DFT results

At the SCAN level, P₅I₂ (R3̄m) shows a mean density of states in a window of roughly ±0.2 eV centred on E_F of 0.308 states/eV per atom.

According to GGA-PBEsol, BaReSbBi (I4/mmm) (remark: doubtful) has a mean density of states in a window of roughly ±0.2 eV centred on E_F of 0.674 states/eV per atom.